First-principles data

formula & space group & system & functional & remark & conduction-band effective mass [mₑ] \\
\hline
ZnPdNa$_{2}$O$_{4}$ & P2/m & - & PBEsol & doubtful: the gap is so narrow that the bands may be inverted & 0.60 \\
HfCu$_{2}$Se$_{3}$ & P2$_{1}$/m & 2D sheet, 1-layer-thick film & rVV10 & - & 0.26 \\
Bi$_{2}$Sr$_{2}$Ba$_{2}$S & I4/mmm & - & r2SCAN+SOC & - & 0.22 \\
zirconium disulfide & R-3m & - & HISS & - & 0.51 \\
Al₂InGaP₃Sb & Amm2, no. 38 & - & PBEsol & - & 0.17 \\
GaAlBaB$_{2}$O$_{7}$ & R3 & - & r2SCAN & - & 0.56 \\
Bi$_{2}$PoSe$_{2}$ & R3m & 2D sheet, 1-layer-thick film & vdW-DF-C09 & - & 0.07 \\
ZnCd3Ge4N8 & P1 & - & PBEsol & - & 0.14 \\
Cs2GeF2BrCl3 & Fmm2 & - & r2SCAN & - & 0.72 \\
magnesium boron nitride & P6$_{3}$/m & - & MVS & - & 0.34 \\
Mn$_{2}$LiNaCl$_{6}$ & R3 & - & HSE06 & - & 2.75 \\
PbCdBr2I2 & C2/m & - & HSE06+D3(BJ) & - & 0.37 \\
chromium disulfide & R3m & - & LDA & - & 1.32 \\
AgBSe$_{2}$ & P-1 & 2D sheet, N = 2 layers & r2SCAN+rVV10 & - & 0.44 \\
GaInSSe & P3m1 & 2D sheet, 1-layer-thick film & r2SCAN+D3(BJ) & - & 0.21 \\
BaCuAuP4 & Fdd2 & - & r2SCAN & doubtful & 0.31 \\
Cu$_{2}$LiNa$_{2}$FrP$_{2}$ & C2/m & - & BEEF-vdW & doubtful & 0.32 \\
RhCo$_{3}$As$_{4}$S$_{4}$ & R3 & - & r2SCAN & - & 3.11 \\
Pt$_{2}$Sn$_{2}$SSe$_{7}$ & Cm & - & LDA & - & 0.43 \\
Ga4AlP3Sb2 & Cm & - & LDA & - & 0.21 \\
YNa$_{2}$KBrCl$_{5}$ & P1 & - & HSE06 & - & 0.43 \\
NbSeSI$_{2}$ & P-1 & - & rVV10 & doubtful & 1.19 \\
Cd$_{4}$TeS$_{2}$Se & Cm & - & WC & doubtful: the gap is so narrow that the bands may be inverted & 0.06 \\
Ga$_{3}$In$_{2}$P$_{4}$As & Cm & - & PBEsol & - & 0.07 \\
TiGeTe$_{4}$ & Cmc2$_{1}$ & 2D sheet, 1-layer-thick film & rVV10 & - & 0.47 \\
AlCdSbSe & R3m & - & PBEsol & - & 0.07 \\
NbSe$_{2}$IBr & P-1 & 2D sheet, N = 4 layers & r2SCAN+D3(BJ) & doubtful: the result may have an error that comes from the set-up or the analysis & 0.86 \\
TlLaI & P-3m1 & - & rVV10 & - & 0.72 \\
GaY$_{3}$Se$_{6}$ & Cmc2$_{1}$ & - & r2SCAN & - & 0.70 \\
Al2Se5 & C2/m & sheet, 1 layer & LDA & - & 0.27 \\
CaBa$_{2}$B$_{2}$Se$_{3}$S$_{3}$ & P1 & - & r2SCAN & - & 0.86 \\
Ga₂SSeTe & Cc, no. 9 & - & PBEsol & - & 0.22 \\